First-principles data

Crystal & Space group & Theory & Shear modulus (Hill average) [GPa] & Young's modulus (Hill average) [GPa] & Elastic constant C11 [GPa] & Elastic constant C12 [GPa] & Elastic constant C13 [GPa] & Elastic constant C33 [GPa] \\
\hline
Ga$_3$NAs$_2$ & P3m1, trigonal & PET-OMAD-S (machine-learned potential) & 36.22 & 94.69 & 126.5 & 62.69 & 47.05 & 172.7 \\